{"compound": "CCCCC adsorbed on Ni/Si-terminated NiSi(111)", "method": "rev-vdW-DF2", "remark": "this method missed its lab check; the surface itself rearranges", "formation energy (against CH4(g) and H2(g)) [eV]": 9.45}
{"compound": "a-InGaZnO4 with OH coverage of 6.9 nm⁻²", "system": "surface Zn atom (bonded to 4 O; 1.1 Å below the adsorbate-free surface's top heavy atom) beside intact adsorbed WF6, coverage 0.86 per nm²", "method": "r2SCAN ΔSCF on r2SCAN+rVV10 geometries", "remark": "its lab check passed, but had no case like this; one small patch, and a learned potential made the glass; the surface is metastable, as it has a lower form; a bond of the surface opens", "core-level Zn 2p3/2 binding-energy shift (relative to the substrate's own line) [eV]": 1.08, "initial-state part of the Zn 2p3/2 shift (relative to the substrate's own line) [eV]": 0.83, "final-state (screening) part of the Zn 2p3/2 shift (relative to the substrate's own line) [eV]": 0.25}
{"compound": "ZnO (zinc(II) oxide)", "system": "erbium incorporated on the zinc sublattice (Er_Zn), with chemical potentials relative to the elements of 0 eV for Er and 0 eV for Zn", "method": "r2SCAN with HSE06 band edges + a hydrogenic model with r2SCAN's band mass", "remark": "the guest's 4f shell is frozen; not checked against measurements", "formation energy with Fermi level at valence band top (charge 0) [eV]": -3.67}
{"compound": "amorphous SiO2 with 4.1 OH per nm²", "system": "(cyclopentadienyl)tris(dimethylamido)hafnium adsorbed on a full inhibitor layer of HCOOH (bound by HCOOH + OH* → CHO2* + H2O; 4.1 per nm²), less one molecule per cell,, 1.45 nm² cell, gas at 10 Pa", "method": "transition-state theory on rev-vdW-DF2//r2SCAN+rVV10", "remark": "not checked against measurements; one patch of a glass that a learned potential made; the slab has a lower form; with estimated vibrations", "log10 of the equilibrium fractional coverage by the intact molecule, ignoring reactions (250 °C)": -7.5}
{"compound": "Si(111) with one H on each top Si atom", "system": "etch step (*Si)3SiH + Br2(g) → (*Si)3SiBr + HBr(g) (Br2 replacing H), 1.15 nm² cell", "method": "r2SCAN+rVV10", "zero-point correction to the adsorption energy before reaction [eV]": 0.01}
{"compound": "the reaction CO* → C* + O* on Mo(111)", "method": "rev-vdW-DF2", "C-O distance in the transition state (breaking bond) [Å]": 1.76, "magnitude of the transition state's imaginary frequency (rigid slab) [cm-1]": 460, "net Bader charge on the adsorbate in the transition state [e]": -1.73, "zero-point correction to the forward barrier [eV]": -0.05}
{"compound": "amorphous Al2O3 with 7.2 OH per nm², carrying the product of O-H* + MoOCl4 → O-MoOCl3* + HCl", "system": "H2 adsorbed, 1.11 nm² cell", "method": "rev-vdW-DF2//r2SCAN+rVV10", "remark": "not checked against measurements; one patch of a glass that a learned potential made; the slab has a lower form", "molecular adsorption energy (negative if bound) [eV]": -0.11}
{"compound": "breakdown of Rh(C2H5)F2 already adsorbed on Al/Rh-terminated RhAl(110) into RhF2* and C2H5*", "method": "r2SCAN+rVV10//rev-vdW-DF2", "remark": "the same calculation in rev-vdW-DF2 missed its lab check", "activation barrier from the adsorbed reactant [eV]": 1.11}
{"compound": "polar orthorhombic (Pca21) ZrO2 with Al on 6.25% of the cation sites and compensating vacancies on 1.56% of the O sites", "system": "(001) film at -1% biaxial strain, one quasi-random Zr30Al2O63 cell, uniform polarization reversal with oxygen crossing the cation planes, through Pbcm", "method": "r2SCAN+rVV10", "remark": "not checked against measurements", "switching barrier [meV per formula unit]": 121.2, "energy of the reversed state relative to the start, with the dopants left in place [meV per formula unit]": 17.0, "spontaneous polarization (half the charge switched along c) [μC/cm²]": 72.1}
{"compound": "isolated neutral Ni–Ag atom pair", "system": "lowest electronic state found, spin-unrestricted", "method": "scalar-relativistic r2SCAN", "net number of unpaired spins (0.7 Å apart)": 1, "net number of unpaired spins (0.8 Å apart)": 1, "net number of unpaired spins (0.9 Å apart)": 1, "net number of unpaired spins (1 Å apart)": 1, "net number of unpaired spins (1.1 Å apart)": 1, "net number of unpaired spins (1.2 Å apart)": 1}
{"compound": "amorphous form of Ga2O3", "system": "O atom (bonded to 3 Ga; 3.97 Å from the defect) at interstitial H (charge +1; as a hydroxyl; nearest metals Ga at 2.5 Å, Ga at 2.6 Å, Ga at 2.6 Å, Ga at 3.2 Å and Ga at 3.3 Å)", "method": "r2SCAN meta-GGA", "remark": "not checked against measurements; a learned potential made the glass; without the cell's charged background, about 0.2 eV higher per unit of positive charge; with the core hole its sign may differ", "initial-state O 1s binding-energy shift (relative to its element's mean in the defect-free film) [eV]": 0.31, "initial-state O 1s binding-energy shift (relative to the same atom without the defect) [eV]": -0.05}
{"compound": "Ti3Al (trititanium aluminide)", "space_group": "P63/mmc", "system": "random vacancies on the Ti sublattice, 6.2 per 100 lattice sites, or 8% of the Ti sites", "method": "r2SCAN on PBEsol geometries", "rough share of the projected density of states at the Fermi level (on Ti) [%]": 99, "rough share of the projected density of states at the Fermi level (on Al) [%]": 1}